Simulation summary

Calculations on MnV2O7 (R-3, rhombohedral) with r2SCAN yield a ρ_calc of 2.94 g/cm^3, a formation energy with respect to competing phases of 6 meV/atom and a cohesion energy of 5.57 eV/atom.